We ran PBEsol on K₅CuO₂Te (space group P4/mmm) and found that its bulk modulus is 25 GPa.